Computed values

| Compound | Case | Theory | Remark | Result |
|---|---|---|---|---|
| rearrangement cyclo[C(CH3)(NCH3)N(CH3)SiH]* → SiHN(C(CH3)(NCH3))(CH3)* on Ni (111) | - | r²SCAN+rVV10//rev-vdW-DF2 | the same calculation in rev-vdW-DF2 missed its lab check | forward barrier Ea,fwd, referenced to the adsorbed reactant 0.32 eV |
| MoOCl4(ads) → MoCl4(ads) + O(ads) on Mo(110) at a Zn precoverage of 14.3 nm⁻² | periodic surface cell of 1.12 square nanometres | RPBE//rev-vdW-DF2 | only an estimate, as no saddle converged | forward barrier Ea,fwd, referenced to the adsorbed reactant 1.75 eV; transition-state energy referenced to the vapor-phase reactant 0.75 eV |
| the reaction Si3H8* → SiH3SiH2* + SiH3* on Si-terminated CoSi2(111) precovered with 0.7 iPr-dad per nm² | 1.49 nm² cell, iPr-dad: 1,4-diisopropyl-1,4-diazabutadiene | optB88-vdW//rev-vdW-DF2 | the same calculation in rev-vdW-DF2 missed its lab check on clean surfaces' barriers | forward barrier Ea,fwd, referenced to the adsorbed reactant 0.95 eV; ETS − E(separately adsorbed products) 2.25 eV; transition-state energy referenced to the vapor-phase reactant 0.12 eV |
| reaction Rh(acac)(cod)* → Rh(CH3C(O)CHC(CH2)O)(cod)* + H* on Rh(211) | acac: acetylacetonate, cod: 1,5-cyclooctadiene | optB88-vdW//rev-vdW-DF2 | the same calculation in rev-vdW-DF2 missed its lab check | forward barrier Ea,fwd, referenced to the adsorbed reactant 0.50 eV; transition-state energy referenced to the vapor-phase reactant -2.96 eV |
| CuI* → Cu* + I*, θ-CuAl2(001), Al-terminated, 21.9 Cu·nm⁻² pre-adsorbed | periodic surface cell of 1.46 square nanometres | rev-vdW-DF2 | this method missed its lab check on clean surfaces' barriers; the surface itself rearranges; the layer rearranges into a lower form than its reference; an adsorbed state may be short-lived; it may split as it lands; the layer has a lower arrangement that the search missed; the barrier may be far too high, as the path may not begin at the reactant's lowest pose; counts from the reactant's rearranged layer; the top may be too high, as its layer is in a higher form than the reactant's; the layer is metastable; the top lies below the separated reactants or products | forward barrier Ea,fwd, referenced to the adsorbed reactant 0.49 eV |
| reaction H2* → 2 H* on Ni-terminated δ-Ni2Si(100) (axes b < a < c) precovered with 5.7 Cl per nm² | periodic surface cell of 1.05 square nanometres | rev-vdW-DF2 | this method missed its lab check on clean surfaces' barriers; the barrier may be too high, as the path starts above the reactants' lowest state | forward barrier Ea,fwd, referenced to the adsorbed reactant 0.44 eV; ETS − E(separately adsorbed products) 0.45 eV; transition-state energy referenced to the vapor-phase reactant -0.10 eV; ΔΔE_TS (covered − clean, each vs. gas phase) 0.04 eV |
| CH3CH(CH3)NH* → CH3CH(CH3)N* + H* on the Al-terminated NiAl(100) surface | - | RPBE//rev-vdW-DF2 | - | forward barrier Ea,fwd, referenced to the adsorbed reactant 1.27 eV |
| H2O* → OH* + H* on Ir(111) precovered with 2.9 CH2CHCH2/nm² | periodic surface cell of 1.03 square nanometres | r²SCAN+rVV10//rev-vdW-DF2 | the same calculation in rev-vdW-DF2 missed its lab check on clean surfaces' barriers | forward barrier Ea,fwd, referenced to the adsorbed reactant 0.57 eV; ETS − E(separately adsorbed products) 0.80 eV |